Computed values

amorphous SiO2 with 4.1 OH per nm², reaction O-H* + Ru(cymene)(chd) → O-Ru(chd)(cymene·H)* (Ru(cymene)(chd) = (1,3-cyclohexadiene)(p-cymene)ruthenium) at a full inhibitor layer of (dimethylamino)trimethylsilane (bound by SiMe3(NMe2) + H* → SiC3H9* + C2H7N; 2.8 per nm²), less one molecule per cell,, 1.45 nm² cell, gas at 10 Pa by transition-state theory on HSE06-D3(BJ)//r2SCAN+rVV10 (remark: not checked against measurements; one patch of a glass that a learned potential made; the slab has a lower form; with estimated vibrations) -> log10 of the rate constant of the reaction from the adsorbed state in s⁻¹ (250 °C) -12.7